Simulation summary

We ran LDA on trigonal Zr3HfSe6Te2 [P3m1] ((0001) plane strained biaxially by -1.5%) and found that its density of states within about 0.4 eV of the Fermi energy is 0.239 states/eV per atom.

We ran LAK on tetragonal Al3NAs2 [I-4m2] (pressure: 16 GPa) and found that its calculated band gap is 1.1 eV.

We ran OFR2 on orthorhombic PtCuRu2O8 [Immm] and found that its formation energy per atom is -0.9 eV per atom.

We ran r2SCAN+SOC on NbSe2 [P63/mmc] (on the lattice of CuSe2) and found that its density of states within about 0.2 eV of the Fermi energy is 0.922 states/eV per atom.

We ran mBEEF on tetragonal Y2La3Ag [P4/mmm] and found that its density of states within about 0.2 eV of the Fermi energy is 1.535 states/eV per atom.

When orthorhombic NbHfGe2 [Imm2] is calculated with r2SCAN+SOC, the atomic volume is 19 Å³/atom.

When AlInO2 [I4mm] (+2% uniaxial strain along [110], other dimensions held) is calculated with r2SCAN+D4 (remark: without LO-TO splitting), the maximum zone-center phonon frequency (no LO-TO splitting) is 629 1/cm.

When orthorhombic HgCd3SeTe3 [Amm2] is calculated with r2SCAN, the D_calc is 7.501 g cm⁻³, the average nearest-neighbor distance ⟨dNN⟩ is 2.804 Å, the unit cell dimension a is 4.254 Å, the length of lattice vector b is 11.81 Å, the length of lattice vector c is 8.805 Å and the average distance from the Cd site to the atoms in its nearest-neighbour shell is 2.997 Å.